DFT results

Compound; System; Method; Remark; Result
baddeleyite-type HfO2; S_{O}–F_{O} pair, O site (3 × Hf, 2.04–2.14 Å), q = -1; r²SCAN; -; "Bader effective charge of an individual Hf atom at a distance of 4.3 Å from the defect center 2.53 e; Bader effective charge of an individual Hf atom at a distance of 4.9 Å from the defect center 2.64 e; Bader effective charge of an individual Hf atom at a distance of 5.0 Å from the defect center 2.63 e; Bader effective charge of an individual Hf atom at a distance of 5.1 Å from the defect center 2.63 e"
TiN(001)/m-HfO2(010)/TiN(001) stack with 3.7 extra O atoms per nm²; "Hf atom (bonded to 6 O at 1.99 to 2.27 Å; 3.4 Å from the defect's centre; 3.5 Å into the monoclinic HfO2(010) from the electrode's outer plane) at La on Hf's site (2.8 Å into the monoclinic HfO2(010) from the electrode's outer plane) in a stack"; r²SCAN; one small model of the interface; "topological (Bader) charge of Hf in the ground state 2.65 e; electron gain Δn at the core-hole site (bands within ~1 eV of EF) 0.24"